r2SCAN meta-GGA run on YCu2Si2 (space group I4/mmm), (100) surface, 3.9 Å film finished: surface energy per unit area = 1.7 J m-2
optB88-vdW run on CuPtLa2Mg4 (space group Amm2), cobalt dopant on a copper site (Co_Cu), 1 in every 4 substituted (remark: doubtful: it includes the strain energy of another functional's geometry) finished: ΔE_sub = 0.3 eV
r2SCAN meta-GGA run on Au2VNb2 (space group I4/mmm), neutral niobium antisite on the vanadium site (Nb_V), periodic cell with 25 atoms finished: average outward displacement of the defect's nearest neighbors = 0.025 Å, maximum displacement of a host atom from its unrelaxed position = 0.032 Å
PET-MAD-S 1.6 (machine-learned potential) run on Nb2F5 (space group Im-3m), neutral vacant fluorine site (Va_F) (site 1 of 2), in the niobium-rich limit, using a cell of 42 atoms finished: formation energy E_f = 1.2 eV
r²SCAN+SOC run on CuPtMg4 (space group I422), neutral platinum antisite on the copper site (Pt_Cu), relative to the pure elements, supercell of 48 atoms (remark: doubtful: it includes the strain energy of another functional's geometry) finished: formation energy E_f = -1.8 eV
r2SCAN meta-GGA run on InCu6Si (space group Pmm2), neutral interstitial hydrogen (H_i), periodic cell with 32 atoms finished: maximum displacement of a host atom from its unrelaxed position = 0.328 Å
r²SCAN+rVV10 run on FeLaSi2 (space group Cmcm), (100)-oriented surface, film thickness 10.3 Å finished: work function = 3.7 eV
DFT (PBEsol) run on Ru2MoNb3 (space group P4/mmm) finished: Voigt–Reuss–Hill shear modulus = 77.66 GPa, Young's modulus E in the Hill approximation = 210.8 GPa, c11 = 336.0 GPa, c12 = 220.3 GPa, c13 = 180.0 GPa, c33 = 380.5 GPa
HSE06 hybrid DFT run on CdGe2O5 (space group P-1), (010) surface, 9.9 Å film finished: surface energy per unit area = 1.1 J m-2
mBEEF run on PdTaTiHf (space group P4mm) finished: D(E) averaged from about 0.2 eV below to about 0.2 eV above EF = 0.881 states/eV per atom, average electron speed at the Fermi level = 3.939 10⁵ m/s
r2SCAN meta-GGA run on Al2GaLa2Si3 (space group Pm) finished: D(E) averaged from about 0.4 eV below to about 0.4 eV above EF = 0.402 states/eV per atom
r²SCAN+D3(BJ) run on Mo2V (space group Cmcm), (010)-oriented surface, film thickness 6.5 Å finished: surface energy per unit area = 3.7 J m-2